Crystal & Theory & Remark & Result \\
\hline
Ni(cyclo[C(CHCH3)CHCHCHCH])(EtCp) adsorbed on Al/Ni-terminated NiAl(110) & optB88-vdW//rev-vdW-DF2 & the same calculation in rev-vdW-DF2 missed its lab check & E$_{form}$ (ref. Ni(s), CH$_4$(g), H$_2$(g)) 13.99 eV \\
CCHCH(C)O adsorbed on the Ir(111) surface & r²SCAN+rVV10//rev-vdW-DF2 & the same calculation in rev-vdW-DF2 missed its lab check & formation energy (gas-phase references: CH$_4$, H$_2$O, H$_2$) 5.66 eV \\